compound & symmetry & system & theory & remark & result \\
\hline
TiTa2W4 & C2/m & (001) surface, 21.3 Å film & DFT (r2SCAN) & - & vacuum work function 4.06 eV \\
Ta2 Zr1 & P6$_3$/mmc, #194 & tungsten substituting for tantalum (6-fold site), substituted fraction x = 1/24 & HISS & - & near-Fermi-level density of states (DOS, window half-width ≈ 0.4 eV) 1.319 states/eV per atom \\
Hf3Ta2NbC6 & P-3m1 & Sc substituting for Hf (site 2 of 2), 1 in 9 & r²SCAN+SOC & doubtful: it includes the strain energy of another functional's geometry & ΔE$_{sub}$ 0.15 eV \\
ordered Ga$_{0.5}$Al$_{0.5}$As$_{0.875}$Sb$_{0.125}$ & Cm, #8 & neutral aluminum vacancy (site 1 of 4), 32-atom supercell, elemental reference states & r²SCAN+rVV10 & doubtful: it includes the strain energy of another functional's geometry & defect formation energy 4.08 eV \\
Mn3 Nb2 Pd1 & P6$_3$/mmc, #194 & platinum substituting for palladium, substituted fraction x = 1/6 & DFT (LDA) & - & near-Fermi-level density of states (DOS, window half-width ≈ 0.4 eV) 1.017 states/eV per atom \\
Cr2 Mn3 V1 & P4/mmm, #123 & - & r²SCAN+rVV10 & - & V/N 11.1 Å³/atom \\
Al1 La1 Pt2 Si1 & P4/nmm, #129 & neutral aluminum on the platinum site (5-fold site), 40-atom supercell, elemental reference states & hybrid DFT (HSE06) & doubtful: it includes the strain energy of another functional's geometry & defect formation energy 1.75 eV \\
Lu1 Na1 Se2 & R$\bar{3}$m, #166 & (11$\bar{2}$0)-oriented surface, 8.0 Å thick & hybrid DFT (HSE06) & - & calculated energy gap 3.07 eV \\
InAl7N8 & Pm & neutral N vacancy (site 3 of 8), 32-atom cell, from the pure elements & MACE-MPA-0+D3(BJ) (machine-learned potential) & - & defect formation energy 3.60 eV \\
Hf1 In1 Pd1 & P$\bar{6}$2m, #189 & (10$\bar{1}$0)-oriented surface, 19.7 Å thick & DFT-PBEsol & - & surface formation energy 1.87 J m⁻² \\
ordered K$_{1.5}$Na$_{0.5}$AuBi & Pm, #6 & - & PET-OMat-S (machine-learned potential) & - & K$_0$ 17 GPa \\
Ag5 Mg1 Sc4 & P4/mmm, #123 & neutral silver vacancy (site 2 of 3), supercell size: 40 atoms & DFT (r2SCAN) & - & near-Fermi-level density of states (DOS, window half-width ≈ 0.4 eV) 0.790 states/eV per atom \\